{"compound": "neutral hydrolysis of the Si-O bond in the silicon oxynitride cluster model Si(OH)3-OSi(NH2)3 in water", "system": "in neat water with 3 additional explicit waters, associative route", "method": "ωB97M-V/SMD//B3LYP-D4", "remark": "this method missed its lab check", "electronic energy of the product complex relative to the separated reactants [kJ/mol]": -42.6}
{"compound": "In-P bond-breaking step in wet etching of InP (modeled by the In(OH)2(H2O)-PH2 cluster) by liquid water", "system": "1 extra explicit H2O, pure water, hydrolysis", "method": "ωB97M-V/SMD//B3LYP-D4", "remark": "this method missed its lab check; includes the metal's uptake of water; the metal may hold too few waters", "electronic energy of the product complex relative to the separated reactants [kJ/mol]": 3.1}
{"compound": "zirconium silicate model compound SiF3-OZr(OH)3 undergoing Si–O rupture through acidic hydrolysis with H3O⁺ in aqueous medium", "system": "associative attack at 1 molar etchant, with 3 more water molecules included explicitly", "method": "ωB97M-V/SMD//B3LYP-D4", "remark": "this method missed its lab check; includes the metal's uptake of water; the metal may hold too few waters; forms with a further bridge, which can be much lower, were left out", "electronic energy of the product complex relative to the separated reactants [kJ/mol]": -123.7}